Simulation summary

When a (10-10) slab of AlNiCe (P-62m, #189) (non-spin-polarized) is calculated with r2SCAN, the work function is 2.7 eV.
We ran r2SCAN on a (1 1 2) slab of CuHfGe$_{2}$ (P4/nmm, #129) and found that its work function is 4.6 eV.